La3CrN5(101) surface in No. 140, top layer a half layer of N, then N and La, from the bulk band edges by HSE06 => electron affinity χ 2.89 eV
Ba5Mo2N7 in P-1, (001) surface, ending in MoN over BaN, from the bulk band edges by HSE06 => electron affinity χ 1.90 eV
InGeTaS5(1-11) surface in No. 2, top layer S, then 2 S, from the bulk band edges by HSE06 => electron affinity χ 5.24 eV
KCr5S8(91-1) surface in No. 12, top layer KCr5S8, then KCr5S8, from the bulk band edges by HSE06 => electron affinity χ 3.69 eV
Ca2RhNbO6 in P21/c, (10-1) surface, ending in 2 O over O, from the bulk band edges by r2SCAN => electron affinity χ 3.61 eV
InGeS3(2-1-15) surface in No. 162, top layer 0.5 S (out of InGeS3), then Ge0.5S1.5 (out of InGeS3), InGe0.5S1.5 (out of InGeS3), InGeS2.5 (out of InGeS3) and InGeS3, from the bulk band edges by HSE06 => electron affinity χ 5.32 eV
LaAuOSe(111) surface in No. 67, top layer a half layer of Au, then La, from the bulk band edges by r2SCAN => electron affinity χ 2.24 eV
KAgF4(100) surface in No. 140, top layer 2 F, then KAg, from the bulk band edges by HSE06 => electron affinity χ 5.91 eV
quadruple perovskite CaCu3Mn4O12(310) surface in No. 204, top layer Cu (out of Cu2Mn2), then 3 O, from the bulk band edges by r2SCAN => electron affinity χ 5.09 eV
AgZnScF6(10-10) surface in No. 163, top layer Zn (out of ZnSc), then a half layer of F, a half layer of F, Sc (out of ZnSc) and Ag2F4, from the bulk band edges by HSE06 => electron affinity χ 1.77 eV
CuZn2AlSe4(110) surface in No. 121, top layer Zn2Se2, then CuAlSe2, from the bulk band edges by HSE06 => electron affinity χ 3.81 eV
Zr2N2Se(0001) surface in No. 194, top layer a half layer of Se, then Zr, from the bulk band edges by HSE06 => electron affinity χ 5.42 eV
Na2VO(P2O7) in No. 14, (110) slab, top layer O, then O and O, from the bulk band edges by HSE06 => electron affinity χ 4.24 eV
KSrPS4(010) surface in No. 62, top layer a half layer of S, then KSrPS2, from the bulk band edges by r2SCAN+rVV10 => electron affinity χ 3.03 eV
4H-SrMnO3 in P63/mmc, (10-10) surface, ending in half a plane of Sr2O2 over 2 O, from the bulk band edges by r2SCAN+U => electron affinity χ 2.55 eV
C9H10AgNO3 in P21, (001) surface, ending in H over H and C, from the bulk band edges by HSE06 => electron affinity χ 1.50 eV
Bi2O2(SO4) in C2/c, (110) surface, ending in Bi over Bi and 5 O, from the bulk band edges by HSE06 => electron affinity χ 2.11 eV
Na4P4O8N4H4·2H2O(10-1) surface in No. 15, top layer H, then H, NaO and O, from the bulk band edges by r2SCAN => electron affinity χ 0.94 eV
Cs3Cr2Br9(10-10) surface in No. 194, top layer a half layer of Cs, then Br, from the bulk band edges by HSE06 => electron affinity χ 3.55 eV
SnSe5(001) surface in No. 12, top layer Se, then Sn, from the bulk band edges by HSE06 => electron affinity χ 5.64 eV
Ag2ZnAlF7 in Imma, (110) surface, ending in half a plane of F over F and F, from the bulk band edges by r2SCAN => electron affinity χ 4.67 eV
K(H2SO4)(HSO4) in No. 14, (010) slab, top layer O, then a half layer of S2O4, H, H, O and HO, from the bulk band edges by HSE06 => electron affinity χ 1.90 eV
Na3GaB4O9(120) surface in No. 11, top layer O, then O, Na and B, from the bulk band edges by HSE06 => electron affinity χ 1.45 eV
stannite Ag2CdSnSe4(102) surface, top layer Ag2CdSnSe4, then Ag2CdSnSe4, from the bulk band edges by r2SCAN+rVV10 => electron affinity χ 5.46 eV